Simulation summary

Calculations on the zirconium platinum selenide Zr3PtSe8 in No. 164 with r²SCAN+D3(BJ) yield a calculated smallest direct gap of 1.033 eV.

Calculations on the magnesium mercury zinc sulfide MgHgZn3S5 in No. 160 with PBEsol yield a bulk modulus of 69 GPa.

With r²SCAN+D3(BJ)-ATM, we obtain for the magnesium hafnium fluoride MgHfF6 in No. 12 a mean electronic relative permittivity of 1.981 and a long-wavelength refractive index (mean over directions) of 1.407.

Calculations on the beryllium carbide Be2C3 in No. 58 (ε_[010] = +2.4%, uniaxial) with PBEsol yield a volume of 8.2 Å³ per atom.

Calculations on ZnGeAs2 in No. 115 with r²SCAN+rVV10 yield a density of states within about 0.2 eV of the Fermi level of 0.033 states/eV per atom and an energy relative to the I-42d structure of 27.02 meV/atom.

Calculations on Zn5S2Se2Te in No. 160 with PBEsol yield a calculated smallest direct gap of 0.267 eV.

Calculations on Tl2PbI4 in C2/m with MACE-MPA-0 (machine-learned potential) (remark: without LO-TO splitting) yield a highest zone-center phonon frequency of 91 cm⁻¹.

With r²SCAN, we obtain for SrMg2Se3 in Immm a density of 4.285 g/cm³, a mean distance to the nearest neighbour of 2.757 Å, a lattice constant a of 4.016 Å, a lattice constant b of 5.920 Å, a lattice constant c of 12.16 Å and a mean distance from the Sr site to its 6 nearest neighbours of 3.007 Å.

Calculations on the strontium silver antimonide SrAg4Sb2 in No. 166 with r²SCAN yield a lowest optical phonon at the zone centre (negative if imaginary) of 41.55 cm⁻¹.

With SCAN, we obtain for Ba2OTe in No. 129 (remark: doubtful: it includes the strain energy of another functional's geometry) a formation energy of -2.49 eV per atom.

With r²SCAN, we obtain for the cesium niobium chloride CsNbCl6 in No. 148 (at 6 GPa) a lowest optical phonon at the zone centre (negative if imaginary) of 79.29 cm⁻¹.

Calculations on KBSiS4 in No. 82 with PET-OMAD-S (machine-learned potential) (remark: without LO-TO splitting) yield a highest zone-center phonon frequency of 605 cm⁻¹.

Calculations on MoCu2 in I4/mmm (on the lattice of NbCu2) with r²SCAN yield a resistivity times mean free path, ρλ (in the basal plane) of 6.131 10⁻¹⁶ Ω m² and a resistivity times mean free path, ρλ (along c) of 12.80 10⁻¹⁶ Ω m².

Calculations on Na2ScSbTe4 in P2/m with HSE06 yield a calculated band gap of 1.44 eV.

With PBEsol, we obtain for ordered Ba0.5Sr0.5Te in No. 160 a bulk modulus of 33 GPa.

With r²SCAN, we obtain for AcHgO6I in No. 149 (remark: without LO-TO splitting) a highest zone-center phonon frequency of 708 cm⁻¹.